First-principles data

polar orthorhombic Hf₀.₅Zr₀.₅O₂ whose cation sites are 12.5% La and 6.25% Ti, with 3.12% of the O sites vacant to compensate, zero stress, single Hf₁₃Zr₁₃La₄Ti₂O₆₂ SQS cell, homogeneous polarization switching with polar and spacer layers interchanged; DFT (r2SCAN) (remark: the same calculation in r2SCAN+rVV10 missed its lab check; real films switch at far lower fields); intrinsic coercive field for forward switching, from the steepest slope of the energy path: 12.2 MV/cm; E_c (intrinsic, max. path slope, backward): 1.8 MV/cm
wurtzite AlN with Ca on 4.17% of the cation sites and Si on 4.17% of the cation sites, stress-free, one quasi-random Al44Ca2Si2N48 cell, uniform polarization reversal through the layered hexagonal structure; DFT (r2SCAN) (remark: the same calculation in r2SCAN+rVV10 missed its lab check; real films switch at far lower fields); intrinsic coercive field for forward switching, from the steepest slope of the energy path: 34.0 MV/cm; E_c (intrinsic, max. path slope, backward): 34.2 MV/cm
wurtzite GaN with Mg on 16.7% of the cation sites and Hf on 16.7% of the cation sites, stress-free, one quasi-random Ga32Mg8Hf8N48 cell, uniform polarization reversal through the layered hexagonal structure; DFT (LDA) (remark: the same calculation in r2SCAN+rVV10 missed its lab check; real films switch at far lower fields); intrinsic coercive field for forward switching, from the steepest slope of the energy path: 20.7 MV/cm; E_c (intrinsic, max. path slope, backward): 21.6 MV/cm
Ta/N co-substituted polar orthorhombic ZrO₂, Ta at 12.5% of the cation sublattice and N at 6.25% of the anion sublattice, stress-free, single Zr₂₈Ta₄O₆₀N₄ special quasirandom structure, collective polarization reversal through the nonpolar tetragonal intermediate; DFT-PBEsol (remark: the same calculation in r2SCAN+rVV10 missed its lab check; real films switch at far lower fields); intrinsic coercive field for forward switching, from the steepest slope of the energy path: 9.5 MV/cm; E_c (intrinsic, max. path slope, backward): 11.9 MV/cm
ferroelectric orthorhombic (Pca2_1) HfO₂ with 1.56% uncompensated oxygen vacancies (per O site), (001) film at +2% biaxial strain, Hf32O63 cell, uniform polarization reversal with oxygen crossing the cation planes, through Pbcm; r²SCAN+rVV10 (remark: this method missed its lab check; real films switch at far lower fields); intrinsic coercive field for forward switching, from the steepest slope of the energy path: 15.9 MV/cm; E_c (intrinsic, max. path slope, backward): 15.9 MV/cm
polar orthorhombic (Pca21) ZrO2 with Sn on 3.12% of the cation sites and uncompensated vacancies on 3.12% of the O sites, stress-free, one quasi-random Zr31SnO62 cell, uniform polarization reversal with the polar and spacer layers swapping roles; DFT (r2SCAN) (remark: the same calculation in r2SCAN+rVV10 missed its lab check; real films switch at far lower fields); intrinsic coercive field for forward switching, from the steepest slope of the energy path: 7.8 MV/cm; E_c (intrinsic, max. path slope, backward): 8.0 MV/cm
polar o-phase of ZrO₂ (Pca2₁), -1% biaxially strained (111) film, homogeneous polarization reversal by polar/spacer layer interchange; DFT-PBEsol (remark: the same calculation in r2SCAN+rVV10 missed its lab check; real films switch at far lower fields); intrinsic coercive field for forward switching, from the steepest slope of the energy path: 10.6 MV/cm; E_c (intrinsic, max. path slope, backward): 10.6 MV/cm
polar orthorhombic Hf₀.₅Zr₀.₅O₂ (space group 29) with a cation-site Ti fraction of 6.25%, zero stress, single Hf₁₅Zr₁₅Ti₂O₆₄ SQS cell, homogeneous polarization switching with polar and spacer layers interchanged; DFT (r2SCAN) (remark: the same calculation in r2SCAN+rVV10 missed its lab check; another path to the same state is lower; real films switch at far lower fields); intrinsic coercive field for forward switching, from the steepest slope of the energy path: 9.9 MV/cm; E_c (intrinsic, max. path slope, backward): 10.1 MV/cm
polar orthorhombic Hf₀.₅Zr₀.₅O₂ (space group 29) with a cation-site Ti fraction of 12.5%, stress-free, single Hf₁₄Zr₁₄Ti₄O₆₄ special quasirandom structure, collective polarization reversal through the nonpolar tetragonal intermediate; DFT (r2SCAN) (remark: the same calculation in r2SCAN+rVV10 missed its lab check; the tetragonal structure is distorted; real films switch at far lower fields); intrinsic coercive field for forward switching, from the steepest slope of the energy path: 10.2 MV/cm; E_c (intrinsic, max. path slope, backward): 8.0 MV/cm
vacancy-compensated Ca-doped Pca2₁ HfO₂, Ca on 3.12% of cation sites and vacancies on 1.56% of O sites, (111)-oriented film at +2% epitaxial strain, biaxial, one Hf₃₁CaO₆₃ special quasirandom structure, uniform switching through the Pbcm phase, oxygen ions passing through the cation planes; DFT (r2SCAN) (remark: the same calculation in r2SCAN+rVV10 missed its lab check; real films switch at far lower fields); intrinsic coercive field for forward switching, from the steepest slope of the energy path: 19.8 MV/cm; E_c (intrinsic, max. path slope, backward): 18.8 MV/cm
vacancy-compensated Mg-doped Pca2₁ Hf₀.₅Zr₀.₅O₂, Mg on 6.25% of cation sites and vacancies on 3.12% of O sites, zero stress, single Hf₁₅Zr₁₅Mg₂O₆₂ SQS cell, homogeneous polarization switching with polar and spacer layers interchanged; DFT (r2SCAN) (remark: the same calculation in r2SCAN+rVV10 missed its lab check; real films switch at far lower fields); intrinsic coercive field for forward switching, from the steepest slope of the energy path: 9.8 MV/cm; E_c (intrinsic, max. path slope, backward): 5.7 MV/cm
vacancy-compensated Mg-doped Pca2₁ ZrO₂, Mg on 3.12% of cation sites and vacancies on 1.56% of O sites, (111)-oriented film at +1% epitaxial strain, biaxial, one Zr₃₁MgO₆₃ special quasirandom structure, uniform switching through the Pbcm phase, oxygen ions passing through the cation planes; r²SCAN+rVV10 (remark: this method missed its lab check; real films switch at far lower fields); intrinsic coercive field for forward switching, from the steepest slope of the energy path: 14.6 MV/cm; E_c (intrinsic, max. path slope, backward): 13.7 MV/cm